{"formula": "a C dangling bond (backed by three C, a C on a Si site of the top layer) with added S near the interface of SiO2 on the polar faces of 4H-SiC (model 4)", "case": "1.1 Å into the 4H-SiC from interface 1, the Si face, (0001), of 4H-SiC against SiO2", "xc": "hybrid DFT (HSE06)", "remark": "one site in one model; its depth differs with its charge", "net spin moment (charge state -1) [μB]": 0.00, "length of the S atom's shortest bond, to C (charge state -1) [Å]": 1.777, "intrinsic atomic orbital (IAO) charge of the S atom (charge state -1) [e]": -0.48}
{"formula": "F_O defect in a-In-Ga-O (In/Ga = 1/1)", "case": "at an O site originally bonded to Ga at 1.83 Å, In at 2.09 Å, In at 2.10 Å", "xc": "HSE06 (relaxed in HSE06)", "remark": "a learned potential made the glass; not checked against measurements; one site in one model; one of its charges may have a lower form; the ion has left its site, so it's more like an interstitial near a neutral vacancy; includes a lasting rearrangement of the glass", "transition level below conduction band (+1/-1) [eV]": -0.82}
{"formula": "Ru", "sg": "P6_3/mmc", "case": "Mn_Ru + C_i defect complex, 96-site supercell, 1.97 Å apart, sharing 4 host neighbours, C beside 5 Ru", "xc": "DFT (r2SCAN)", "remark": "the functionals find different magnetic states", "magnetic moment of Mn [μB]": 3.01, "magnetic moment of C [μB]": 0.04}
{"formula": "monoclinic ZrO2", "sg": "P21/c", "case": "Ca on Zr's site next to Ta on Zr's site, in its lowest form at each charge", "xc": "hybrid DFT (HSE06)", "remark": "not checked against measurements", "lowest principal value of the elastic dipole (positive if it expands the crystal) (charge -1, Fermi level at the valence band top) [eV]": 1.8, "middle principal value of the elastic dipole (positive if it expands the crystal) (charge -1, Fermi level at the valence band top) [eV]": 3.2, "highest principal value of the elastic dipole (positive if it expands the crystal) (charge -1, Fermi level at the valence band top) [eV]": 8.6}
{"formula": "pristine GaAs(110) after adsorption of 4.4 HBr/nm²", "case": "1.35 nm² cell", "xc": "r2SCAN+rVV10", "number of broken back bonds in the cell": 0}
{"formula": "Os1 Si1", "sg": "Pm-3m", "case": "free-standing (100) nanofilm (thickness 0.73 nm), 5 atomic layers, both faces Si-terminated, 300 K, current along [010]", "xc": "RPBE on rescaled r2SCAN geometries", "remark": "not checked against measurements; a lower magnetic state may have been missed; functionals differ widely on its moments", "ballistic conductance per width (Fermi level shifted by -0.2 eV) [G₀/nm]": 9.67, "ballistic conductance per width (Fermi level shifted by -0.1 eV) [G₀/nm]": 9.60, "ballistic conductance per width (Fermi level shifted by +0.1 eV) [G₀/nm]": 7.22, "ballistic conductance per width (Fermi level shifted by +0.2 eV) [G₀/nm]": 7.34}
{"formula": "gas-phase reaction MoI4 + HCOOH → Mo(HCOO)I3 + HI", "xc": "transition-state theory with Eckart tunneling on PBE0-D3(BJ)//ωB97X-D3(BJ)", "remark": "the same calculation in ωB97M-V missed its lab check on rates", "log10 of the rate constant in cm³ molecule⁻¹ s⁻¹ (100 °C, high-pressure limit)": -19.4, "log10 of the rate constant in cm³ molecule⁻¹ s⁻¹ (200 °C, high-pressure limit)": -18.2, "log10 of the rate constant in cm³ molecule⁻¹ s⁻¹ (300 °C, high-pressure limit)": -17.4, "log10 of the rate constant in cm³ molecule⁻¹ s⁻¹ (400 °C, high-pressure limit)": -16.8}
{"formula": "amorphous InGaO_x (In/Ga = 2/1)", "case": "In atom (bonded to 5 O; to 6 O without the defect; 2.44 Å from the defect) at an O vacancy (charge 0; the missing O was bonded to 4 In; nearest metals In at 1.7 Å, In at 1.9 Å, In at 2.3 Å, In at 2.4 Å and Ga at 3.5 Å)", "xc": "DFT (r2SCAN)", "remark": "not checked against measurements; a learned potential made the glass; it may ionize in a larger cell; with the core hole its sign may differ", "initial-state In 1s binding-energy shift (relative to its element's mean in the defect-free film) [eV]": 0.06, "initial-state In 1s binding-energy shift (relative to the same atom without the defect) [eV]": 0.12}
{"formula": "aqueous conversion of [Y(C4H5O6)(H2O)6]²⁺ (square antiprismatic, singlet, ligand bound by 1 alcohol OH and 1 carboxyl O, protonated at alcohol O, carboxyl O and coordinated alcohol O) to [Y(C4H5O6)(H2O)8]²⁺ (tricapped trigonal prismatic, singlet, ligand bound by 1 carboxyl O, protonated at alcohol O ×2 and carboxyl O)", "case": "balanced by liquid water; ligand, in any protonation state: L-tartrate", "xc": "ωB97M-V/SMD//B3LYP-D4 with 12 explicit outer waters and a learned potential's vibrations", "remark": "not checked against measurements; unsure by about 10 kJ/mol", "standard Gibbs energy change at 25 °C [kJ/mol]": 14.0}
{"formula": "fourth transition state in the aqueous cleavage of the Si-Si bond of SiF3-SiF3 (a cluster model of silicon) by HF2⁻", "case": "3 further explicit waters, etchant at 1 mol/L, associative path; at this point: 2 H transfers", "xc": "B3LYP-D4/C-PCM", "Si-Si distance (bond to the leaving group) [Å]": 4.364, "magnitude of the imaginary frequency [cm-1]": 365}
{"formula": "GaN(10-10), with one OH on each top Ga and one H on each top N", "case": "Hf atom (in C8H25HfN4; bonded to 4 N, and to 2 O of the surface) of reacted Hf(NMe2)4 (split into C6H18HfN3 (on O) and C2H7N (with H from the slab, with no bond to the surface)), coverage 1.01 per nm²", "xc": "PBEsol ΔSCF on r2SCAN+rVV10 geometries", "remark": "its lab check passed, but had no case like this; its calibration, in a metal, may not carry over; other products may be lower; less sure for a transition metal in a compound", "core-level Hf 4f7/2 binding energy (from the vacuum level of the adsorbate-free surface, calibrated to one measured line) [eV]": 19.39}
{"formula": "otherwise clean AlAs(110)", "case": "reaction AsH2C(CH3)3(g) + Cl* → AsHC(CH3)3* + HCl(g) (exchange with a surface group; the molecule's H atom bonds to the surface group's Cl atom, and the rest of the molecule stays on the surface) at a surface Al atom, a neighbouring As bears H, 1.36 nm² cell", "xc": "HSE06-D3(BJ)//r2SCAN+rVV10", "remark": "not checked against measurements; no saddle was found", "activation barrier (from the adsorbed state) [eV]": 2.53}
{"formula": "HfZrO4", "sg": "Pc", "case": "vacancy of O next to a vacancy of Zr, on the O site with 1 Hf + 2 Zr neighbours at a mean 2.11 Å, net spin 1 μB at charge +1 and 0 μB at charge 0, in a metastable form at charge +1", "xc": "DD-r2SCAN", "remark": "such values missed their lab check", "relaxation energy (charge +1, from the geometry of charge 0) [eV]": 1.24, "Huang Rhys factor (charge +1, from the geometry of charge 0)": 37, "effective phonon energy (charge +1, along the +1/0 configuration coordinate) [meV]": 29, "relaxation energy (charge 0, from the geometry of charge +1) [eV]": 1.46, "Huang Rhys factor (charge 0, from the geometry of charge +1)": 39, "effective phonon energy (charge 0, along the +1/0 configuration coordinate) [meV]": 33}
{"formula": "a 4-atom Mn cluster on bare β-Si3N4(0001)", "case": "lowest form found, unreacted with the surface", "xc": "rev-vdW-DF2", "remark": "the same calculation in r2SCAN+rVV10 missed its lab check; its magnetic state differs between methods; the surface is metastable, as it has a lower form; the flat form isn't level", "binding energy per atom against isolated adatoms (positive if bound) [eV]": -0.39, "binding energy per atom against free atoms (positive if bound) [eV]": 3.87, "energy to split into adsorbed clusters of 2 and 2 atoms [eV]": 0.64}
{"formula": "the gas-phase protolysis SiH(CH3)2(NH2) + NH3 → SiH(CH3)(NH2)2 + CH4", "xc": "ωB97X-D3(BJ)", "Si-N distance (new bond in the first product) [Å]": 1.72, "Si-N Mayer bond order (new bond in the first product)": 1.18, "Hirshfeld charge on the Si in the first product [e]": 0.41, "H-C distance (new bond in the second product) [Å]": 1.10, "H-C Mayer bond order (new bond in the second product)": 1.00}
{"formula": "2H-WS2 (P63/mmc) with I on 6.25% of the S sites (2.3×10²¹ cm⁻³)", "case": "bulk layered crystal, periodic array of neutral dopants, at the undoped r2SCAN+rVV10 lattice, no spin-orbit coupling", "xc": "LAK on r2SCAN+rVV10 geometries", "remark": "not checked against measurements", "dopant scattering potential for electrons (rms matrix element times cell volume, between states 1.14 Å⁻¹ apart and 0.01 eV from the band edge) [eV Å³]": 50}